First-principles data

Calculations on zinc-blende InP [F-43m] (at 3 GPa) with PBEsol+SOC yield a calculated band gap Eg of 0.76 eV. Experiment gives InP (sphalerite, F-43m) at ambient pressure a band gap of 1.35 eV (at Γ). Calculations on calcite-type CCdO3 with GLLB-SC yield a calculated band gap Eg of 5.25 eV. With GW (G₀W₀@PBEsol), we obtain for C2SiZr [R3m, No. 160] (+1.5% uniaxial strain along [0001]) a calculated band gap Eg of 1.34 eV. Calculations on cubic Rb2S with r²SCAN yield a calculated band gap Eg of 2.36 eV. Calculations on Ta2Si [I4/mcm] (at 12 GPa) with r²SCAN yield a calculated band gap Eg of 0.00 eV. Measurements on Ta2Si (I4/mcm) at ambient pressure find a band gap of 0 eV (metallic, no gap). With r²SCAN, we obtain for Pd2GeSi [P4/mmm] a calculated band gap Eg of 0.00 eV. With PBE, we obtain for ZnHg3S4 [P-43m] (remark: doubtful: so small a gap may close between the k-points) a calculated band gap Eg of 0.08 eV. Calculations on wurtzite CdSe [P63mc, No. 186] (at 3 GPa) with LDA yield a calculated band gap Eg of 0.53 eV. In the lab, CdSe (wurtzite, P63mc) at ambient pressure shows a band gap of 1.73 eV (at Γ). Calculations on alpha-AlF3 [R-3c] with rev-vdW-DF2 yield a calculated band gap Eg of 7.77 eV. Measurements on it find a band gap of 11.0 eV (approximate value). Calculations on AgScSe2 [P-3m1, No. 164] with GW (G₀W₀@PBEsol) yield a calculated band gap Eg of 1.40 eV. Calculations on cubic BP with HSE06@PBE yield a calculated band gap Eg of 1.97 eV. As measured, it has a band gap of 2.1 eV (indirect). Calculations on LaPd2 [P6/mmm, No. 191] (on the lattice of LaCu2) with r2SCAN+SOC yield a calculated band gap Eg of 0.00 eV. Calculations on RbW3 [Fm-3m, No. 225] with r²SCAN yield a calculated band gap Eg of 0.00 eV. Calculations on 3C-CSi [F-43m, No. 216] (+2% uniaxial strain along [110]) with GW (G₀W₀@PBE) yield a calculated band gap Eg of 2.02 eV. Experimentally, unstrained CSi (3C, F-43m) has a band gap of 2.36 eV (300 K). Calculations on BiMgPd [F-43m, No. 216] with LDA yield a calculated band gap Eg of 0.00 eV. With PBEsol, we obtain for Ir2RhPt [P4mm] a calculated band gap Eg of 0.00 eV.